formula; case; method; remark; result
bare Ir(111); N atom (bonded to N and O) of intact adsorbed N2O, coverage 0.98 per nm²; RPBE ΔSCF on r²SCAN+rVV10 geometries; at best metastable, as a reacted form is lower; core-level N 1s binding energy (from the Fermi level, calibrated to one measured line) 399.25 eV
amorphous AlOF; reaction Al(Me2amd)* + 2 F* → Al vacancy + AlF2(Me2amd)(g) (Me2amd = N,N'-dimethylacetamidinate) at a top Al atom (originally bonded to 4 F and 2 O), in a rebuilt form of the surface, 1.39 nm² cell; ωB97M-V//r²SCAN+rVV10; "not checked against measurements; one site of one small amorphous model"; desorption energy of the etch product 5.52 eV